Computed values

Crystal  System  Theory  Remark  Total electron-impact ionization cross section at 70 eV [Å²]  Total electron-impact ionization cross section at 100 eV [Å²]  Total electron-impact ionization cross section at 200 eV [Å²]  Total electron-impact ionization cross section at 500 eV [Å²]  Total electron-impact ionization cross section at 1000 eV [Å²]
gaseous SiH2(NMe2)2  name: bis(dimethylamino)silane  binary-encounter-Bethe (BEB) theory on Hartree-Fock orbitals with an ωB97M-V threshold  not checked against measurements  19.0  18.5  14.7  8.56  5.17
gaseous LaH2(OH)  name: dihydrido(hydroxo)lanthanum  binary-encounter-Bethe (BEB) theory on Hartree-Fock orbitals with an ωB97M-V threshold  not checked against measurements; Hartree-Fock's electronic state may differ from DFT's  8.74  8.29  6.41  3.71  2.24
gaseous SiH2(NHtBu)2  name: bis(tert-butylamino)silane (BTBAS)  binary-encounter-Bethe (BEB) theory on Hartree-Fock orbitals with an ωB97M-V threshold  not checked against measurements  28.9  28.2  22.4  13.1  7.92
gaseous GeHF  name: fluorogermylene  binary-encounter-Bethe (BEB) theory on Hartree-Fock orbitals with an ωB97M-V threshold  not checked against measurements  4.60  4.49  3.61  2.17  1.33
gaseous SiBr(NMe2)3  name: bromotris(dimethylamino)silane  binary-encounter-Bethe (BEB) theory on Hartree-Fock orbitals with an ωB97M-V threshold  not checked against measurements  29.8  28.9  22.8  13.3  8.03
gaseous InCl(NEtMe)  name: chloro(ethylmethylamido)indium  binary-encounter-Bethe (BEB) theory on Hartree-Fock orbitals with an ωB97M-V threshold  not checked against measurements  17.4  16.9  13.5  8.05  4.92
gaseous Rh(SiH3)(CO)  name: carbonyl(silyl)rhodium  binary-encounter-Bethe (BEB) theory on Hartree-Fock orbitals with an ωB97M-V threshold  not checked against measurements; Hartree-Fock's electronic state may differ from DFT's  12.9  12.6  10.2  6.10  3.73
gaseous RhH2Cl  name: chlorodihydridorhodium  binary-encounter-Bethe (BEB) theory on Hartree-Fock orbitals with an ωB97M-V threshold  not checked against measurements; Hartree-Fock's electronic state may differ from DFT's; a species has a lower, rearranged form  9.73  9.48  7.61  4.53  2.76
gaseous SnClBr  name: bromochlorotin  binary-encounter-Bethe (BEB) theory on Hartree-Fock orbitals with an ωB97M-V threshold  not checked against measurements  11.1  10.3  7.62  4.23  2.50
gaseous GeMe(vinyl)  name: methyl(vinyl)germanium  binary-encounter-Bethe (BEB) theory on Hartree-Fock orbitals with an ωB97M-V threshold  not checked against measurements  11.8  11.2  8.49  4.82  2.88
gaseous MoCl(CO)2  name: dicarbonylchloromolybdenum  binary-encounter-Bethe (BEB) theory on Hartree-Fock orbitals with an ωB97M-V threshold  not checked against measurements; Hartree-Fock's electronic state may differ from DFT's; a ground state's spin is unsure  12.6  12.6  10.3  6.26  3.85
gaseous ZnMe(nBu)  name: butyl(methyl)zinc  binary-encounter-Bethe (BEB) theory on Hartree-Fock orbitals with an ωB97M-V threshold  not checked against measurements  16.6  16.3  13.2  8.00  4.96
gaseous AlCl(OH)  name: chloro(hydroxo)aluminium  binary-encounter-Bethe (BEB) theory on Hartree-Fock orbitals with an ωB97M-V threshold  not checked against measurements  7.74  7.44  5.82  3.38  2.04
gaseous Cu(acac)(CO)  name: (acetylacetonato)(carbonyl)copper  binary-encounter-Bethe (BEB) theory on Hartree-Fock orbitals with an ωB97M-V threshold  not checked against measurements; Hartree-Fock's electronic state may differ from DFT's  17.7  18.3  16.0  10.3  6.54
gaseous ZnH(NHtBu)  name: (tert-butylamido)hydridozinc  binary-encounter-Bethe (BEB) theory on Hartree-Fock orbitals with an ωB97M-V threshold  not checked against measurements  16.1  15.8  12.9  7.88  4.89
gaseous SnHI  name: hydridoiodotin  binary-encounter-Bethe (BEB) theory on Hartree-Fock orbitals with an ωB97M-V threshold  not checked against measurements  10.2  9.11  6.42  3.44  2.01